{"formula": "hydroxylated m-ZrO₂(001) slab with 7.5 bridge-bonded OH per nm² of surface", "case": "Al atom (in C4H10Al; bonded to 2 C, and to 2 O of the surface) of the adsorbed product of the step O-H* + AlEt3 → O-AlEt2* + C2H6, coverage 0.93 × 10¹⁴ cm⁻²", "xc": "r²SCAN on r²SCAN+rVV10 geometries", "remark": "the product may have lower forms", "Bader charge of Al (ground state) [e]": 2.35, "Bader charge of Al (with the core hole, counting its charge) [e]": 2.54, "adsorbate's gain of Bader electrons with the core hole (which overstates the charge transfer)": 0.26}
{"formula": "tetragonal strontium titanate", "sg": "I4/mcm", "case": "magnesium–aluminum complex (MgTi–AlTi), charge -1, atom: Al with 6 O at 1.80 to 1.95 Å, part of the defect", "xc": "r2SCAN", "Bader charge of Al (ground state) [e]": 2.50}
{"formula": "clean Al(111)", "case": "surface Al atom (bonded to 6 Al, and to N of the adsorbate; 0.6 Å above the adsorbate-free surface's top heavy atom; one of 2 alike) beside intact adsorbed Ti(NMe2)4, coverage 0.91 × 10¹⁴ cm⁻²", "xc": "r²SCAN on r²SCAN+rVV10 geometries", "remark": "partly dissociated, with a bond stretched by over 18%", "Bader charge of Al (ground state) [e]": 0.81, "Bader charge of Al (with the core hole, counting its charge) [e]": -0.36}
{"formula": "aluminum nitride", "case": "nitrogen–gallium complex (Nᵢ–Ga_Al), charge +3, atom: Al with 5 N at 1.84 to 2.30 Å and 3 Al at 2.59 to 2.60 Å, 2.3 Å from the defect", "xc": "r2SCAN", "Bader charge of Al (ground state) [e]": 2.41, "change in the Bader charge of Al (from the perfect crystal) [e]": 0.00}
{"formula": "alpha-alumina", "case": "zinc–carbon complex (ZnAl–CO), q = +1", "xc": "r2SCAN", "Bader charge of Al (one atom 3.2 Å from the defect's centre) [e]": 2.52, "Bader charge of O (one atom 4.7 Å from the defect's centre) [e]": -1.68, "Bader charge of O (one atom 4.8 Å from the defect's centre) [e]": -1.68, "Bader charge of Al (one atom 4.8 Å from the defect's centre) [e]": 2.51}
{"formula": "quartz (silica)", "sg": "P3₂21", "case": "copper–aluminum complex (Cuᵢ–Al_Si), charge 0, atom: Al with 4 O at 1.70 to 1.78 Å, part of the defect", "xc": "r2SCAN", "Bader charge of Al (ground state) [e]": 2.51}
{"formula": "Si(100)-(2×1):Br with Br–Si–Si–Br dimers", "case": "Al atom (in CH3AlCl; bonded to C and Cl, and to Br of the surface) of reacted AlMe2Cl (split into CH3AlBrCl (with Br from the slab, with no bond to the surface) and CH3 (on Si)), coverage 0.85 × 10¹⁴ cm⁻²", "xc": "r²SCAN on r²SCAN+rVV10 geometries", "remark": "other products may be lower", "Bader charge of Al (ground state) [e]": 2.28, "Bader charge of Al (with the core hole, counting its charge) [e]": 2.23, "adsorbate's gain of Bader electrons with the core hole (which overstates the charge transfer)": 0.54}
{"formula": "copper dialuminide", "sg": "I4/mcm", "case": "C16 type", "xc": "r2SCAN", "Bader charge of Al (on the site beside 4 Cu and 7 Al) [e]": 1.04, "Bader charge of Cu (on the site beside 2 Cu and 8 Al) [e]": -2.07}
{"formula": "Al_i in amorphous As₂Se₃", "case": "charge q = +1, average of all cells", "xc": "r2SCAN", "remark": "a learned potential made the glass; the guest binds to a flaw of the glass in some cells", "Bader charge of Al (at the start of migration) [e]": 2.20, "net spin moment (at the start of migration) [μB]": 0.0, "distance from Al to its nearest atom (at the start of migration) [Å]": 2.38, "strain energy of the glass (at the start of migration) [eV]": 1.98}
{"formula": "zircon (ZrSiO₄)", "case": "fluorine–aluminum complex (FO–AlSi), charge 0, atom: Al with 3 O at 1.70 Å and 1 F at 1.76 Å, part of the defect", "xc": "r2SCAN", "Bader charge of Al (ground state) [e]": 2.47}
{"formula": "molybdenum disilicide", "sg": "I4/mmm", "case": "cleavage along a (001) plane doped with Al at Mo sites, C11b structure, 2.44 Al per nm² or 1 per 4 primitive cells of the plane, neutral cell, cut between atomic planes 1.33 Å apart, with Si outermost on both sides, with Al in the crystal before cleaving", "xc": "r2SCAN", "Bader charge of Al [e]": 2.09, "shortest Al-Si distance [Å]": 2.629, "expansion normal to the sheet [Å]": 0.02}